Simulation summary

1. a C dangling bond (backed by three C, a C on a Si site of the top layer) with P in place of the C near the interface of SiO2 on the polar faces of 4H-SiC (model 4), 1.1 Å into the 4H-SiC from interface 1, the Si face, (0001), of 4H-SiC against SiO2: HSE06 (remark: one site in one model; this method missed its lab check) thermodynamic charge-state transition energy (+1/0) measured from the valence band top of 4H-SiC 0.70 eV